monoclinic Cr1 K1 P2 S5 Se2 (C2, No. 5)
functional: r2SCAN+rVV10
mean Cr spin magnetic moment including the spin polarization it induces: 3 μB

YNi4Ag (F-43m)
functional: r2SCAN
mean Ni spin magnetic moment including the spin polarization it induces: 0.35 μB

tetragonal Ir9 Ni1 Ru2 (P4/mmm, No. 123)
functional: r2SCAN
mean Ni spin magnetic moment including the spin polarization it induces: 0.62 μB

monoclinic Ca2V(HPO4)2(PO4)·H2O (C2/c, No. 15)
functional: r2SCAN+U
mean V spin magnetic moment including the spin polarization it induces: 2 μB

triclinic Ag1 Cl4 H2 (P-1, No. 2)
functional: r2SCAN+rVV10
mean Ag spin magnetic moment including the spin polarization it induces: 1 μB

MnTaO4 (P2/c)
functional: r2SCAN+U
mean Mn spin magnetic moment including the spin polarization it induces: 4 μB

orthorhombic Cu1 Ni1 (Pmma, No. 51)
functional: r2SCAN
mean Ni spin magnetic moment including the spin polarization it induces: 0.43 μB

tetragonal F2 Mn2 O1 Se2 Sr2 (I4/mmm, No. 139)
functional: r2SCAN
mean Mn spin magnetic moment including the spin polarization it induces: 5 μB

rhombohedral Ca6 Cr2 H1 N6 (R-3, No. 148)
functional: r2SCAN
mean Cr spin magnetic moment including the spin polarization it induces: 1.03 μB

tetragonal Ba2 Fe2 La1 O7 (I4/mmm, No. 139)
functional: r2SCAN
mean Fe spin magnetic moment including the spin polarization it induces: 4.37 μB

Y2NiAlO6 (P21/c)
functional: r2SCAN+U
mean Ni spin magnetic moment including the spin polarization it induces: 1 μB

tetragonal In1 Y1 (P4/mmm, No. 123)
functional: r2SCAN
mean Y spin magnetic moment including the spin polarization it induces: 0.31 μB

trigonal Al1 Ir1 O6 Sc1 (P-31c, No. 163)
functional: r2SCAN
mean Ir spin magnetic moment including the spin polarization it induces: 2.66 μB

trigonal Cu2 Mn2 Sb4 Sr3 (P-3m1, No. 164)
functional: r2SCAN
mean Mn spin magnetic moment including the spin polarization it induces: 4.73 μB

monoclinic Fe1 Rb1 S2 (C2/c, No. 15)
functional: r2SCAN
mean Fe spin magnetic moment including the spin polarization it induces: 4.12 μB

monoclinic Fe1 O6 Se2 Tl2 (C2/m, No. 12)
functional: r2SCAN+U+rVV10
mean Fe spin magnetic moment including the spin polarization it induces: 4 μB

orthorhombic Cs3 O2 Pt1 (Pnnm, No. 58)
functional: r2SCAN+rVV10
mean Pt spin magnetic moment including the spin polarization it induces: 1 μB

tetragonal Cs3 F5 O1 V1 (I4mm, No. 107)
functional: r2SCAN+U
mean V spin magnetic moment including the spin polarization it induces: 1 μB

Cr2(PO4)(P2O7) (C2/c)
functional: r2SCAN+U
mean Cr spin magnetic moment including the spin polarization it induces: 2.5 μB

rhombohedral Co1 F6 Ti1 (R-3, No. 148)
functional: r2SCAN+U
mean Co spin magnetic moment including the spin polarization it induces: 3 μB

rhombohedral B2 Ba1 Mn1 O6 (R-3, No. 148)
functional: r2SCAN+U
mean Mn spin magnetic moment including the spin polarization it induces: 3 μB

triclinic Cu1 Dy2 O14 S2 Te2 (P-1, No. 2)
functional: r2SCAN+U
mean Cu spin magnetic moment including the spin polarization it induces: 1 μB

orthorhombic Cl4 Cr1 Li1 (Imma, No. 74)
functional: r2SCAN+U
mean Cr spin magnetic moment including the spin polarization it induces: 3 μB

monoclinic Ca1 O5 Ti1 V1 (C2/c, No. 15)
functional: r2SCAN+U
mean V spin magnetic moment including the spin polarization it induces: 1 μB